Calculated properties

formula	space group	case	theory	remark	result
MnCoPtNi	Pmmm	+1.5% biaxial strain in the (001) plane	SevenNet-0 (machine-learned potential)	-	E_strain 1.726 meV per atom; average in-plane normal stress (+ tensile, − compressive) 1.388 GPa
SnZnSeTe	Pm	-1% biaxial strain parallel to (001)	PBEsol	-	E_strain 1.436 meV per atom; average in-plane normal stress (+ tensile, − compressive) -0.759 GPa
Cd₃SeTe₂	P3m1	uniaxially strained by +2% along [0001], zero transverse strain	r²SCAN	-	E_strain 2.632 meV per atom; longitudinal stress in uniaxial tension (+) or compression (−) 1.448 GPa
La₄MnFe₃Si₄	P-4m2	+4.5% (110) biaxial strain, out-of-plane dimension fixed	MACE-MPA-0 (machine-learned potential)	-	E_strain 26.12 meV per atom; average in-plane normal stress (+ tensile, − compressive) 4.273 GPa
WSSe	-	nanosheet, uniaxial strain εxx = +1.5%, x ∥ shortest lattice vector	GFN1-xTB (tight binding)	-	E_strain 2.253 meV per atom; uniaxial stress (tension positive) 1.542 N/m
MgCd4O5	P63mc	+2.4% shear strain between [11-20] and [0001]	PBEsol	-	E_strain 0.490 meV per atom; shear stress 0.425 GPa
InAlN2	P3m1	+1% uniaxial strain along [0001]	PBEsol	-	E_strain 1.112 meV per atom; longitudinal stress in uniaxial tension (+) or compression (−) 2.867 GPa
Co₆ZrSiGe₅	P6mm	+3% biaxial strain parallel to (0001)	PBEsol	-	E_strain 23.59 meV per atom; average in-plane normal stress (+ tensile, − compressive) 9.513 GPa
SiSn	Cm	+1.5% biaxial strain parallel to (001)	GFN1-xTB (tight binding)	-	E_strain 3.399 meV per atom; average in-plane normal stress (+ tensile, − compressive) 1.359 GPa
HfSiC₂	P6₃mc	+0.5% biaxial strain parallel to (10-10)	r²SCAN	-	E_strain 0.664 meV per atom; average in-plane normal stress (+ tensile, − compressive) 1.636 GPa
In2Ga5P7	R3m	-1.5% biaxial strain in the (0001) plane	PET-OMat-S (machine-learned potential)	-	E_strain 5.067 meV per atom; average in-plane normal stress (+ tensile, − compressive) -2.465 GPa
beta-PbO2	P42/mnm	-0.8% uniaxial strain along [110]	PET-OMat-S (machine-learned potential)	-	E_strain 0.494 meV per atom; longitudinal stress in uniaxial tension (+) or compression (−) -1.337 GPa
β-SnSe	-	+2% biaxial strain parallel to (010)	rev-vdW-DF2	-	E_strain 7.651 meV per atom; average in-plane normal stress (+ tensile, − compressive) 2.218 GPa
rock-salt ZnO	Fm-3m	+1.6% biaxial strain parallel to (001)	PET-OMat-S (machine-learned potential)	-	E_strain 2.370 meV per atom; average in-plane normal stress (+ tensile, − compressive) 2.266 GPa
scheelite-type NaO4I	I41/a	+1.5% biaxial strain in the (001) plane	optB88-vdW	-	E_strain 1.482 meV per atom; average in-plane normal stress (+ tensile, − compressive) 1.073 GPa
α-GaN	-	uniaxially strained by +1% along [11-20], zero transverse strain	PET-OMat-S+D3(BJ) (machine-learned potential)	-	E_strain 1.230 meV per atom; longitudinal stress in uniaxial tension (+) or compression (−) 3.376 GPa
alpha-Sn	-	-0.5% biaxial strain parallel to (111)	GFN1-xTB (tight binding)	-	E_strain 0.561 meV per atom; average in-plane normal stress (+ tensile, − compressive) -0.510 GPa
Sr₄RhSbO₈	C2/m	+2.25% uniaxial deformation along [010]	PBEsol	-	E_strain 4.772 meV per atom; longitudinal stress in uniaxial tension (+) or compression (−) 4.648 GPa
InGaPAs	Pmm2	+1.5% (001) biaxial strain, out-of-plane dimension fixed	PBE	-	E_strain 4.200 meV per atom; average in-plane normal stress (+ tensile, − compressive) 1.810 GPa
Sr2RuNbO6	I4/m	-0.8% biaxial strain in the (001) plane	MACE-MPA-0 (machine-learned potential)	-	E_strain 1.088 meV per atom; average in-plane normal stress (+ tensile, − compressive) -1.715 GPa
Hf₆O	P-31c	+2% (0001) biaxial strain, out-of-plane dimension fixed	PET-OMat-S (machine-learned potential)	-	E_strain 12.98 meV per atom; average in-plane normal stress (+ tensile, − compressive) 5.035 GPa
Sn₃GeSi₃	Cm	strained +1.5% in shear between [001] and [010]	r²SCAN	-	E_strain 0.891 meV per atom; shear stress 0.723 GPa
monoclinic KO₃Cl	-	strained +2.25% in shear between [100] and [010]	r2SCAN+D4	-	E_strain 0.502 meV per atom; shear stress 0.432 GPa
InGaNAs	P3m1	+3.6% uniaxial deformation along [1-100]	WC	doubtful: it includes the strain energy of another functional's geometry	E_strain 2.907 meV per atom